DFT results

| Crystal | Symmetry | Case | Theory | Remark | Specific surface energy [J m⁻²] |
|---|---|---|---|---|---|
| TiNb$_{2}$C | Cmmm | (100) slab | r²SCAN+rVV10 | - | 2.52 |
| NiGa$_{7}$Al$_{24}$N$_{32}$ | Cm | (010) slab | r2SCAN | - | 2.44 |
| Hf6Ni8Be15 | Fm-3m | (100) surface, no spin | PBEsol | - | 2.48 |
| erbium palladium germanide (ErPd2Ge) | Pnma, no. 62 | (210) surface | r2SCAN | - | 1.41 |
| YGe$_{64}$ | P$\bar{4}$3m | (110) slab | r2SCAN | - | 0.95 |
| Nb$_{4}$Fe$_{4}$Si$_{7}$ | I4/mmm | (301) slab | r2SCAN | - | 2.28 |
| HfTa2B4 | Immm | (107) surface | r2SCAN | - | 3.68 |
| LaBiO$_{4}$ | P2$_{1}$/c | (110) slab | r²SCAN+rVV10 | - | 0.86 |
| Sr$_{8}$HfZr$_{7}$O$_{24}$ | P$\bar{1}$ | (02$\bar{1}$) slab | r2SCAN | - | 1.27 |
| W$_{5}$Mo$_{4}$ | I4/mmm | (301) slab | r2SCAN | - | 3.31 |
| AgZn$_{2}$GaO$_{4}$ | I$\bar{4}$2m | (110) slab | r2SCAN | - | 1.10 |
| Co5SiB2 | I4/mcm | (105) surface | r2SCAN | - | 2.55 |
| TaZn$_{2}$Ga | P4/mmm | (112) slab | r2SCAN | - | 1.81 |
| Th$_{3}$Pd$_{4}$ | R$\bar{3}$ | (3$\bar{2}$$\bar{1}$2) slab | r²SCAN+rVV10 | - | 1.50 |
| HoCrO$_{3}$ | Pnma | (121) slab | r2SCAN | - | 1.75 |
| Ho$_{2}$O$_{2}$Se | P$\bar{3}$m1 | (01$\bar{1}$1) slab | r²SCAN+rVV10 | - | 0.93 |
| Cs$_{2}$KSbBr$_{6}$ | Fm$\bar{3}$m | (211) slab | r²SCAN+rVV10 | perhaps lowered by a distortion | 0.21 |
| Li$_{2}$ReBr$_{6}$ | C2/m | (021) slab | r²SCAN+rVV10 | - | 0.22 |
| RbCu$_{3}$O$_{2}$ | P$\bar{3}$m1 | (0001) slab | r2SCAN | may be polar | 0.64 |
| Pd$_{12}$Cu$_{6}$Ga | R$\bar{3}$ | (32$\bar{5}$1) slab | r2SCAN | - | 1.48 |
| TiTe3 | P21/m | (10-2) surface | optB86b-vdW | - | 0.31 |
| YRuB$_{2}$ | Pnma | (201) slab | r2SCAN | - | 2.13 |
| Zn2BeO3 | Cmc21 | (110) surface | r2SCAN | - | 1.26 |
| Ti$_{3}$Zn$_{3}$O | Fd$\bar{3}$m | (100) slab | r2SCAN | - | 2.00 |
| AlSiCN | P3m1 | (10$\bar{1}$1) slab | r2SCAN | may be polar | 3.26 |
| Cr$_{3}$C$_{2}$ | Cmcm | (130) slab | r²SCAN+rVV10 | - | 2.30 |
| La$_{3}$Ir$_{2}$Cu | Pnma | (001) slab | r2SCAN | - | 0.85 |
| NbMnP | Pnma | (112) slab | r2SCAN | - | 1.88 |
| ThOs2Ge2 | I4/mmm | (105) surface | PBEsol | - | 1.64 |
| CaAuIn | Pnma | (101) slab | r²SCAN+rVV10 | - | 0.92 |
| Ca$_{3}$CuAg$_{2}$ | Pnma | (201) slab | r²SCAN+rVV10 | - | 0.75 |
| SnTaNbO$_{6}$ | Cc | (110) slab | r2SCAN | - | 0.85 |